Calculated properties

* the Σ9 (110) twist grain boundary in fcc Rh: PBEsol (remark: not checked against measurements; the cut leaves faces that lie above the crystal's plain ones) separation energy 4.25 J/m2
* bcc Mo(110)/Cl/bcc Mo(110) junction with 3.6 Cl atoms per nm², stacking from bottom to top, close-packed rows parallel: r2SCAN (remark: this method missed its lab check; an idealized interface) work of separation for the easiest cleavage plane 3.19 J/m2
* Σ65 (810)[001] symmetric tilt grain boundary in fcc Ir: r2SCAN (remark: not checked against measurements) separation energy 4.64 J/m2
* the Σ43 (335)[1-10] symmetric tilt grain boundary in fcc Al: PBEsol (remark: not checked against measurements) separation energy 1.72 J/m2
* Σ73 (661)[1-10] symmetric tilt grain boundary in fcc Cu: RPBE (remark: not checked against measurements) separation energy 2.13 J/m2
* fcc Au Σ3 (771)/(113) [1-10] asymmetric tilt grain boundary: r2SCAN (remark: not checked against measurements) separation energy 1.86 J/m2
* Ru (hcp) bicrystal with a (11-29) symmetric tilt boundary, rotation axis [1-100]: PBEsol (remark: not checked against measurements) separation energy 4.77 J/m2
* Σ7 (321)[-111] symmetric tilt grain boundary in CsCl-type RuAl: RPBE (remark: not checked against measurements; the work of separation may be too high; may not be converged) separation energy 3.25 J/m2